wurtzite AlN with 4.17% Gd on the cation sublattice, zero stress, one Al46Gd2N48 special quasirandom structure (SQS) / PBEsol (remark: the same calculation in r2SCAN+rVV10 missed its lab check) / high-frequency dielectric constant perpendicular to the c axis: 4.74 / high-frequency relative permittivity ε∞ along c: 4.94